Computed values

Crystal & Symmetry & Case & Functional & Remark & Result \\
\hline
ordered Ge$_{0.75}$Si$_{0.25}$O$_2$ & Immm, #71 & - & GGA-PBE & - & volume 9.4 Å³/atom \\
L12 CuNi$_3$ & - & external pressure of 2 GPa & GGA-PBEsol & doubtful & density of states within about 0.2 eV of the Fermi level 1.162 states/eV per atom; spin polarisation near the Fermi level -54.96 % \\